1. (110)-oriented tetragonal N1 Ta2 Zr1 surface (space group P4/nmm, tetragonal): r²SCAN surface energy γ 2.2 J/m^2
2. (001)-oriented tetragonal Ag4 Au5 Fe2 Ir1 surface (space group P4/mmm, tetragonal): r²SCAN surface energy γ 1.1 J/m^2
3. monoclinic vanadium dioxide fluoride (VO2F) (space group Cc, monoclinic), (010) face: r²SCAN surface energy γ 0.3 J/m^2
4. (011)-oriented monoclinic Hg3 I2 Te2 surface (space group C2, monoclinic): r2SCAN+rVV10 surface energy γ 0.3 J/m^2
5. (111)-oriented orthorhombic Cs2 S1 Se2 surface (space group Pmc2_1, orthorhombic): r²SCAN surface energy γ 0.2 J/m^2
6. NaPd3Hg5 (space group P6/mmm), (0001) surface: r²SCAN surface energy γ 0.4 J/m^2
7. (01-11)-oriented hexagonal As2 I12 Mg3 surface (space group P622, hexagonal): r²SCAN surface energy γ 0.0 J/m^2
8. (111)-oriented cubic N1 Pt2 Zr4 surface (space group Fd-3m, cubic): r²SCAN surface energy γ 2.1 J/m^2
9. (110)-oriented tetragonal ordered PtHg0.5Cd0.5 surface (space group I4/mmm, tetragonal): r²SCAN surface energy γ 1.1 J/m^2
10. (100)-oriented cubic Cs2 O6 Te1 W1 surface (space group P2_13, cubic): r²SCAN surface energy γ 0.2 J/m^2
11. RbKAs (space group R-3m), (10-11) surface: r²SCAN surface energy γ 0.2 J/m^2
12. NF3 (space group P63mc), (0001) surface: r2SCAN+rVV10 surface energy γ 0.1 J/m^2
13. (100)-oriented tetragonal As2 Cd5 Ge1 S4 surface (space group P-4m2, tetragonal): r²SCAN surface energy γ 0.5 J/m^2
14. (001)-oriented tetragonal Be2 Co1 Ni1 surface (space group I4/mmm, tetragonal), spin polarisation off: r²SCAN surface energy γ 3.0 J/m^2
15. Ba2SrOs3Ir3B6 (space group I-4m2), (001) surface: r²SCAN surface energy γ 0.8 J/m^2
16. (210)-oriented orthorhombic As1 Li1 Ni1 O4 surface (space group Pnma, orthorhombic): r2SCAN+U surface energy γ 1.0 J/m^2
17. (201)-oriented monoclinic C3 Nb2 Tc2 surface (space group C2/m, monoclinic): PBEsol surface energy γ 2.2 J/m^2
18. InAl3As4 (space group I-42m), (110) surface: r2SCAN+rVV10 surface energy γ 0.9 J/m^2
19. (111)-oriented orthorhombic N2 O5 Zr4 surface (space group Aea2, orthorhombic): r²SCAN surface energy γ 1.1 J/m^2
20. (210)-oriented cubic Fe3 Ni1 surface (space group Pm-3n, cubic): r²SCAN surface energy γ 2.4 J/m^2
21. (110)-oriented cubic Pd1 Rb2 surface (space group Fm-3m, cubic): r²SCAN surface energy γ 0.2 J/m^2
22. (221)-oriented cubic O8 Po1 Th3 surface (space group Pm-3m, cubic): r²SCAN surface energy γ 1.0 J/m^2
23. (111)-oriented cubic K2 O6 Pb1 U1 surface (space group Fm-3m, cubic): r²SCAN surface energy γ 1.1 J/m^2
24. KLiBa2Ir2O9 (space group P63/mmc), (0001) surface: r²SCAN surface energy γ 0.6 J/m^2